Calculated properties

According to r²SCAN+rVV10, Cu6SnMoSe4S4 (space group Imm2) has an electron effective mass m* of 0.16 m₀.
According to DFT (r2SCAN), the lithium silver bromide Li₄AgBr₅ (space group R3m, no. 160) has an electron effective mass m* of 0.53 m₀.